DFT results

DFT-PBEsol run on rhombohedral FeCo2Ni in R3m, #160, (11-20) surface, 3.7 Å thick film finished: WF = 4.45 eV
DFT (r2SCAN) run on orthorhombic Co6Ga5Ge in Cmmm, #65, (010) surface, 6.0 Å thick film (remark: doubtful) finished: WF = 4.76 eV
HSE12s run on orthorhombic VPd6Cu5 in Cmmm, #65, (010) surface, 17.5 Å thick film finished: WF = 4.61 eV
HISS run on hexagonal HfZr2 in P6/mmm, #191, (10-10) surface, 8.6 Å thick film finished: WF = 3.13 eV
DFT (LDA) run on rock salt yttrium monosulfide, (001) surface, 8.2 Å thick film (remark: doubtful) finished: WF = 2.57 eV
DFT-PBEsol run on tetragonal Hf5Fe4Ga in P4/mmm, #123, (110) surface, 8.8 Å thick film finished: WF = 4.37 eV
DFT-PBEsol run on tetragonal ScRu4Sn6 in I-42m, #121, (001) surface, 14.6 Å thick film finished: WF = 4.66 eV
r²SCAN+rVV10 run on Hf2Sb in I4/mmm, (001) surface, 14.2 Å film finished: WF = 4.25 eV